Computed values

K(110) on ZrO2(−111) (baddeleyite structure)
functional: r2SCAN+rVV10 with HSE06 band edges
electron barrier: 0.42 eV

LaPt2(111)/cubic HfO2(111) Schottky contact
functional: r2SCAN+rVV10 with HSE06 band edges
remark: this method failed a lab check: a barrier's change between two metals on one substrate
electron barrier: 1.16 eV
hole barrier: 4.27 eV